the oxidative attack of peracetic acid on the Si–Ge bond of SiF$_{3}$–Ge(SiH$_{3}$)$_{3}$ (a cluster mimicking SiGe) in aqueous medium (extra explicit H2O: 3, etchant: 1 mol/L, reaction type: multistep oxidation) was studied in ωB97M-V/SMD//B3LYP-D4 (remark: this method missed its lab check), where its Gibbs energy ΔG of the post-reactive complex relative to the reactants at infinite separation (25 °C) equals -429.0 kJ/mol.

Within rev-vdW-DF2, CH$_{3}$NH$_{2}$(a) → CH$_{3}$NH(a) + H(a) on the Al-terminated (10$\bar{1}$1) face of Ni$_{2}$Al$_{3}$ is found to have a stretched N-H bond length in the TS geometry (bond breaking) of 1.51 Å, a transition-state imaginary-mode wavenumber with immobile slab atoms, sign dropped of 1215 cm-1, a net charge on the adsorbate at the saddle point (Bader partitioning) of -0.90 e and a ZPE(TS) − ZPE(reactant state) of -0.24 eV.

Within PBEsol on r²SCAN+rVV10 geometries, a shorted thin-film capacitor of wurtzite-structured Al$_{0.67}$Sc$_{0.33}$N(0001) with Ir-terminated IrAl(001) as top and bottom electrodes (8 cation planes thick, ordered alloy with zigzag chains of the rarer cation, CsCl-type IrAl strained to fit the film, abrupt single-domain model, polarized from bottom to top, with one N moved from the film's outermost layer into the electrode at the top interface, one per 83 Å², neutral cell) (remark: not checked against measurements; the electrode is strained by up to 5.7%) is found to have a net energy of relocating that N atom into the electrode of 3.67 eV.

Within GGA-PBEsol, the band of the Si-N stretch of NH2 bonded to Si (mixed with the motion of the slab's own bonds; 7 modes per cell) at the reacting site before the step N-H* + HfCl4 → N-HfCl3* + HCl on α-cristobalite SiO2(101) with 4.9 NH2 per nm² (1.6 nm² cell) (remark: not checked against measurements; one of several forms of this termination; rough, from few k-points) is found to have an IR intensity per cell summed over both in-plane directions of 170 km/mol.

The silicon-vacancy pair (Si$_{C}$–V$_{C}$) in cubic C in Fd$\bar{3}$m, #227 (overall spin moment 1 μB when the defect charge is +1, 2 μB when it is 0) was studied in r²SCAN (remark: one charge would lose its carrier to a band; from an extrapolated curve; such values missed their lab check), where its lattice relaxation energy in charge state +1, starting from the relaxed structure of charge state 0 equals 0.03 eV and its electron–phonon coupling strength (Huang–Rhys factor) in charge state +1, from the geometry of charge state 0 equals 0.25.

Within r²SCAN+rVV10, one HF molecule on free-standing monolayer h-BN with a triangular 16-atom hole (ten B and six N) whose 12 rim atoms are replaced by O (relaxed defect not equivalent on both faces, the upper face chosen by convention) (remark: r2SCAN+rVV10 missed its lab check on the few such cases measured; only a gas that has settled in a well meets a barrier) is found to have an energy of the penetration transition state with respect to the free gas of -0.288 eV.

F on O's site next to interstitial H in wurtzite BeO in P63mc (charge -2, atom: F with 3 Be at 1.46 to 1.75 Å, part of the defect) was studied in HSE06 ΔSCF on r²SCAN geometries (remark: such values missed their lab check, which had only other elements), where its F 1s XPS chemical shift vs. F on the O site (q = +1) equals -3.98 eV.

Within LC-ωPBE-D3(BJ)/SMD//B3LYP-D4 with no outer waters and a literature proton hydration energy, the half-reaction [WOCl$_{2}$(OH)$_{2}$(H$_{2}$O)]⁻(aq) + e⁻ ⇌ [WCl$_{2}$(OH)$_{4}$]²⁻(aq) (remark: the same calculation in ωB97M-V/SMD missed its lab check; the method's mean absolute error on like measurements is 0.44 V) is found to have a standard potential E° vs. SHE of -1.21 V.

Within ωB97M-V//r²SCAN+rVV10, the reaction AgBr* → Ag vacancy + AgBr(g) at a top Ag atom (originally bonded to 4 Cl) on AgCl(100) surface (1.81 nm² slab cell) (remark: not checked against measurements; the whole slab distorted, so it may not be the real surface) is found to have an energy required for desorption of the etch product of 3.13 eV.

The band of the bend of CH bonded to two C and Ru (mixed with the C-C stretch of CH bonded to two C and Ru; the highest in wavenumber of 7 such; 2 modes per cell) at the reacting site after the step RuCp2 → Ru(C5H5)* + C5H5* on bare Ru(0001) (1.0 nm² cell) was studied in GGA-PBEsol (remark: not checked against measurements; the product may have lower forms), where its IR intensity per cell with the field normal to the surface equals 0.0 km/mol.

Within r²SCAN-D4//rev-vdW-DF2, solid Ru(C10H16)(cod) (C10H16 has SMILES C=C[CH-]CCC(C)=C([CH2-])C) (molecular crystal of Pbca symmetry, primitive cell containing 8 formula units) (remark: the same calculation in rev-vdW-DF2 missed its lab check on differences between like compounds) is found to have a sublimation energy excluding zero-point and thermal contributions of 104.8 kJ/mol, a Δ$_{sub}$H at 298 K (approximated by static Δ$_{sub}$E − 2RT) of 99.8 kJ/mol and a D4 term of the sublimation energy excluding zero-point and thermal effects of 73.8 kJ/mol.

adsorbed Al(CH$_{3}$)ClI on the Al-terminated ZrAl$_{3}$(110) slab in the D0₂₃ structure was studied in optB88-vdW//rev-vdW-DF2 (remark: the same calculation in rev-vdW-DF2 missed its lab check; some starts fell apart, so it may be short-lived), where its binding energy to the surface (negative if bound) equals -2.00 eV and its formation energy relative to Al(s), CH$_{4}$(g), HCl(g), HI(g) and H$_{2}$(g) equals -3.64 eV.